rigid-ion Morse (force field) predicts that monoclinic GeMgO6Sc2 in P2_1/c (at 5 GPa) has an average volume per atom of 10.1 Å³/atom. rSCAN predicts that a two-dimensional structure of ordered W0.5Mo0.5Se2 has a VBM depth below vacuum of 5.50 eV. rev-vdW-DF2 predicts that rhombohedral O4PbSn3 in R3m (at 1 GPa) has an average volume per atom of 20.5 Å³/atom. MS2 predicts that tetragonal Ba2O6ScTa in P4/mmm has a mh* (harmonic average over directions) of 1.630 m0. PBE+D3(BJ) predicts that rhombohedral Al3LuO6 in R-3 has an average electron effective mass of 0.39 m0. DFT (PBEsol) gives Cu2Ga2S3Se in P1 (C2 order with 50% unlike pairs) an average volume per atom of 19.0 Å³/atom. DFT (PBE) gives hexagonal Fe2Mo in P6_3/mmc (remark: doubtful) a magnetic moment of 0.39 Bohr magnetons per atom. DFT (PBE) gives orthorhombic AuCoVY in Amm2 (at 5 GPa) a calculated band gap of 0.00 eV. DFT (r2SCAN) predicts that LaIrP in I41md has an average volume per atom of 20.7 Å³/atom. MACE-MPA-0 (machine-learned potential) gives monoclinic HfMoO5 in Pm an average volume per atom of 14.6 Å³/atom. DFT (PBE) gives rhombohedral AuCo3Si6 in R-3m a magnetic moment of 0.00 Bohr magnetons per atom. GFN1-xTB (tight binding) predicts that monoclinic CoNi3Si4 in Pm (+4.5% biaxial strain parallel to (010)) has a strain energy Es of 17.52 meV atom⁻¹ and an average in-plane stress (σxx + σyy)/2 (tensile > 0) of 4.944 GPa. PBE+U predicts that CaLaCo3O7 in P21 has an average volume per atom of 13.9 Å³/atom. PET-OMat-S (machine-learned potential) predicts that rhombohedral CK4SeZn in R3m (-1% biaxial strain parallel to (0001)) has an average volume per atom of 31.9 Å³/atom. r²SCAN+rVV10 predicts that Co5PdNi4 in P3m1 has a magnetic moment of 1.24 Bohr magnetons per atom. DFT (PBE) gives orthorhombic OSW in Cmmm (-1% axial strain in the [100] direction) an average volume per atom of 14.5 Å³/atom.